Calculated properties

| Formula | Symmetry | System | Theory | Remark | Surface energy σ [J m-2] |
|---|---|---|---|---|---|
| MgCd3S2Te2 | Cm | (010) surface, 8.7 Å film | HSE | - | 0.30 |
| Hf2MoPd | P4/mmm | (110) surface, 4.7 Å film | r²SCAN | - | 2.10 |
| NaNiO2 | P21/c | (110) surface, 11.7 Å film | PET-OMat-S (machine-learned potential) | - | 1.18 |
| LaRu2Ge2 | #139 | (100) surface, film thickness 6.4 Å | GGA-PBEsol | - | 1.97 |
| CdSe | #136 | (001) surface, film thickness 6.5 Å | HSEsol | doubtful: it includes the strain energy of another functional's geometry | 0.40 |
| Na5Cl4Br | #12 | (110) surface, film thickness 15.1 Å | HSE | - | 0.36 |
| Sc4Pt2AuAg | R-3m | (11-20) surface, 11.7 Å film | r²SCAN | - | 1.23 |
| BaCrO4 | #141 | (100) surface, film thickness 11.7 Å | GGA-PBEsol | - | 0.23 |